At the HSE level, In on Sb's site in orthorhombic Sb2Se3 (Pnma) (on the 4c site with 5 Se neighbours at a mean 2.84 Å) (remark: a further charge may be stable; a charge may not be stable) shows a highest stable charge of 0.00 e.

At the HSE06-D3(BJ)//r2SCAN+rVV10 level, the etch reaction MgCl2(s) + 2 CO(g) → MgCl2(CO)2(g) of bulk MgCl2 (R-3m) (remark: only r2SCAN+rVV10 has a lab check's verdict) shows an overall reaction energy per atom removed of 1.91 eV.

According to RPBE//rev-vdW-DF2, the reaction Ru(dmpd)2* + O* → Ru(CH3C(CH)CHC(CH2)CH3)(dmpd)* + OH* on Ru(0001) (dmpd: 2,4-dimethylpentadienyl) (remark: this method puts whole depositions too far uphill) has a reaction energy (each species adsorbed separately) of -1.10 eV.

At the RPBE on r2SCAN+rVV10 geometries level, a short-circuited CoSi2(111)/ZnO(0001)/CoSi2(111) capacitor with a wurtzite film and Si-terminated electrodes (8-cation-layer film, CaF2-type CoSi2 strained to the film lattice, abrupt monodomain model) (remark: not checked against measurements; an electrode reconstructed; carriers spilled into the film in r2SCAN+rVV10, so barriers and fields reflect a pinned band edge, not the interface) shows an out-of-plane electric field in the film (negative if it opposes the polarization) of 4.7 MV/cm.

At the HSE level, an unsaturated bond on a Ge atom bonded to three other Ge atoms, close to the interface of GeO2 on Ge(001) (1.4 Å into the Ge from interface 2, Fermi level at the VBM of Ge, against H2 molecules) (remark: one site in one model; not checked against measurements) shows a formation energy from the H-passivated site (charge +1) of 0.85 eV, a formation energy from the H-passivated site (charge 0) of 0.55 eV and a formation energy from the H-passivated site (charge -1) of 0.67 eV.

At the LAK on r2SCAN geometries level, an O atom (bonded to 2 Ga and 1 Zn at 1.80 to 2.03 Å) in In-Ga-Zn oxide (amorphous, 1:3:2 metal atomic ratio) (quenched sample no. 4, free of defects) (remark: such values missed their lab check; a learned potential made the glass) shows a quadrupole coupling C_Q of ¹⁷O of 5.73 MHz.

According to GGA-PBEsol, randomly located titanium vacancy defects (V_Ti) in TiN (titanium nitride) (Fm-3m) (defect-to-lattice-site ratio 2.9:100, corresponding to 6% of the titanium positions) has a shortest distance from Ti to the nearest Ti of 2.81 Å, a shortest distance from Ti to the nearest N of 1.95 Å and a shortest distance from N to the nearest N of 2.83 Å.

At the HSE06-D3(BJ)//r2SCAN+rVV10 level, the reaction Ga(CH3)3(g) + NH2* → NH(Ga(CH3)2)* + CH4(g) (exchange with a surface group; the two bonds swap partners) at a surface Al atom on otherwise H-covered AlN(0001) (H on three top atoms in four, a neighbouring Al bears H, 1.00 nm² cell) (remark: not checked against measurements; the surface rearranged as it relaxed) shows an adsorption energy before reaction (negative if bound) of -0.66 eV, a reaction energy (from the separated reactants to the separated products) of -1.41 eV, a reaction energy (from the separated reactants to the adsorbed products, before desorption) of -2.01 eV and a desorption energy of the gaseous product of 0.59 eV.

At the PBE0-D3(BJ)//ωB97X-D3(BJ) level, gaseous Rh(OMe) (name: methoxorhodium) (remark: not checked against measurements) shows a vertical ionization energy of 7.79 eV, an adiabatic ionization energy (the cation is rearranged) of 7.14 eV and a vertical electron affinity of 0.91 eV.

According to harmonic transition-state theory on r2SCAN+rVV10//rev-vdW-DF2, the Langmuir–Hinshelwood step MoCl5* + H* → MoCl4* + HCl* on the (110) surface of Mo precovered with 10.7 H per nm² (periodic surface cell of 1.12 square nanometres) (remark: the same calculation in rev-vdW-DF2 missed its lab check on clean surfaces' barriers; the layer rearranges into a higher form than its reference, and a lower one may exist; an adsorbed state may be short-lived; it may split as it lands; a ligand has nearly left the adsorbed molecule; only an estimate, as no saddle converged; may be too fast, as any rise to the separated fragments isn't counted) has a log10 of the forward rate constant in s⁻¹ (200 °C, per site at unit coverages) of -7.9, a log10 of the forward rate constant in s⁻¹ (300 °C, per site at unit coverages) of -4.2 and a log10 of the forward rate constant in s⁻¹ (400 °C, per site at unit coverages) of -1.6.

At the HISS level, interstitial H in amorphous In-Ga oxide (In:Ga = 1:1) (mean over sites) (remark: a learned potential made the glass; not checked against measurements; some of its traps are shallow in r2SCAN, and may ionise in a larger cell) shows a transition level below conduction band (+1/-1) of -0.44 eV and a transition level below conduction band (+1/-1, after any downhill hop at each charge) of -0.44 eV.

At the ωB97M-V//ωB97X-D3(BJ) level, gaseous MgCp(NHMe) (name: (cyclopentadienyl)(methylamido)magnesium) (remark: not checked against measurements; the ion is at best metastable) shows an adiabatic electron affinity of -0.10 eV and an anion vertical detachment energy of 0.46 eV.

According to r2SCAN-D4//PBE0-D3(BJ), the gas-phase reaction W2Br10 → 2 WBr5 (remark: not checked against measurements; spin-orbit coupling is treated only roughly; a ground state's spin is unsure) has a dissociation enthalpy at 298 K of 49.4 kJ/mol.

At the rev-vdW-DF2 level, a cluster of 2 Ag atoms on the 2×1-reconstructed Si(100) surface with one H adsorbed on each dimer atom (lowest-energy isomer identified, without surface reaction) (remark: the same calculation in r2SCAN+rVV10 missed its lab check) shows a binding energy per atom against isolated adatoms (positive if bound) of 0.40 eV, an energy to detach one atom as an isolated adatom of 0.80 eV, an energy per atom relative to the bulk metal of 1.37 eV and a binding energy per atom against free atoms (positive if bound) of 1.40 eV.

According to LDA, La-doped layered hexagonal Al0.75Sc0.25N (8.33% of cation sites, layers held flat) (+1% biaxial strain relative to the wurtzite phase's (0001) plane, one Al32Sc12La4N48 SQS cell) (remark: not checked against measurements) has an energy relative to the wurtzite film of 239.5 meV per formula unit.

According to r2SCAN on HSE06 geometries, Al on Si's site next to Ge on Si's site in alpha-quartz SiO2 (P3221) (charge 0, spin 1/2, about C1 symmetry, nucleus: O with 1 Si at 1.59 Å and 1 Al at 1.69 Å, 2.72 Å from the atom with the most spin) (remark: HSE06, which gave the structure, may spread the hole too far; in a test radical the isotropic part was over 25% off the all-electron value) has an isotropic ¹⁷O hyperfine coupling a of -8.24 MHz and an axial ¹⁷O hyperfine coupling b (A∥ = a + 2b) of -14.5 MHz.

At the r2SCAN+rVV10 level, wurtzite AlN with Mg on 16.7% of the cation sites and Si on 16.7% of the cation sites ((0001) film at 0% biaxial strain, one quasi-random Al32Mg8Si8N48 cell, single domain) (remark: not checked against measurements) shows a piezoelectric constant e33 of 1.45 C/m², a piezoelectric constant e31 of -0.58 C/m², a piezoelectric constant e15 of -0.31 C/m² and a piezoelectric constant e31,f of a clamped film of -1.02 C/m².

At the RPBE//rev-vdW-DF2 level, the reaction Al(N(CH3)2)3Cl* → Al(N(CH3)2)2Cl* + N(CH3)2* on Al-terminated γ-TiAl(110) shows an activation barrier from the adsorbed reactant of 0.57 eV.

According to r2SCAN+rVV10//rev-vdW-DF2, an adlayer of atomic Ni on Ni/Si-terminated NiSi(111) (1.16 nm² cell) (remark: not checked against measurements; lies above a mixture of thinner and denser layers in rev-vdW-DF2; may be far too high, as forms that rebuild the surface were set aside) has a mean formation energy per adsorbate (10.4 per nm², against Ni(s)) of -0.07 eV.

According to LDA, gadolinium-doped wurtzite GaN (16.7% of cation sites) (zero stress, one Ga40Gd8N48 special quasirandom structure (SQS), single-domain) (remark: the same calculation in r2SCAN+rVV10 missed its lab check) has a piezoelectric constant d33 of 7.1 pm/V, a piezoelectric constant d31 of -3.4 pm/V, a piezoelectric constant d15 of -5.0 pm/V and a piezoelectric constant d33,f of a clamped film (along c) of 4.40 pm/V.

According to HSE06-D3(BJ)//r2SCAN+rVV10, the reaction O-H* + (O)2GaEt* → (O)3Ga* + C2H6 (later ligand exchange; following O-H* + GaEt3 → O-GaEt2* + C2H6 and then O-H* + O-GaEt2* → (O)2GaEt* + C2H6; the grafted Ga is bonded to two O and two OH of the surface) on OH-terminated β-Ga2O3(010) with 5.8 terminal OH/nm² plus 5.8 bridging OH/nm² (1.37 nm² simulation cell) (remark: r2SCAN+rVV10 missed its lab check on barriers) has an activation barrier of 1.59 eV and a reverse barrier (from the adsorbed products) of 1.31 eV.

At the scalar-relativistic LDA level, an isolated neutral Ag–Hf atom pair (lowest electronic state found, relative to the separated-atom limit) (remark: not checked against measurements; lacks spin-orbit coupling, which matters here) shows an interaction energy (1.1 Å apart) of 145.7 eV, an interaction energy (1.2 Å apart) of 91.73 eV, an interaction energy (1.3 Å apart) of 57.88 eV, an interaction energy (1.4 Å apart) of 36.35 eV, an interaction energy (1.5 Å apart) of 22.64 eV and an interaction energy (1.6 Å apart) of 13.87 eV.

At the HSE level, a boron interstitial (B_i) in ferroelectric lithium tantalate (remark: a lower state may be missing; the host's gap is unsure; this method missed its lab check) shows a transition level above valence band (+3/+1) of 4.78 eV, a transition level below conduction band (+3/+1) of 0.70 eV, a transition level above valence band (+1/-1) of 5.09 eV and a transition level below conduction band (+1/-1) of 0.40 eV.

According to HSE, substitutional Ag on the In site in freestanding InSe monolayer (remark: the defect holds the carrier little better than the perfect sheet does; such values missed their lab check) has a transition level above valence band (+2/+1) of -0.22 eV, a transition level below conduction band (+2/+1) of 2.49 eV, a transition level relative to the vacuum level (+2/+1) of -6.65 eV, a transition level above valence band (+1/0) of -0.16 eV, a transition level below conduction band (+1/0) of 2.43 eV and a transition level relative to the vacuum level (+1/0) of -6.60 eV.